DFT results

| crystal | symmetry | case | method | remark | surface energy [J/m2] |
|---|---|---|---|---|---|
| RuRhPtAl$_3$ | Amm2 | (010) surface plane, 6.2 Å film | HSE06 | doubtful: it includes the strain energy of another functional's geometry | 2.25 |
| Ta$_3$In$_2$Se$_6$ | R32 | (10$\bar{1}$1) surface plane, 10.1 Å film | vdW-DF3-opt1 | doubtful: it includes the strain energy of another functional's geometry | 1.06 |
| ZrNi$_2$Cu | I4/mmm | (100) surface plane, 5.7 Å film | EAM (force field) | - | 2.18 |
| Ti$_2$Mo$_2$Rh | I4/mmm | (110) surface plane, 8.8 Å film | PBEsol | - | 2.62 |
| Bi3AsS3 | P21/m | (010) surface, 10.3 Å film | HISS | doubtful: it includes the strain energy of another functional's geometry | 0.49 |
| InGaNSb | Pmn2$_1$ | (100) surface plane, 9.6 Å film | r2SCAN | - | 0.30 |
| Zn5Se3Te2 | R3m | (11-20) surface, 8.2 Å film | vdW-DF | doubtful: it includes the strain energy of another functional's geometry | 0.34 |
| PtCuZn$_3$ | C2/c | (001) surface plane, 8.7 Å film | r2SCAN | - | 1.14 |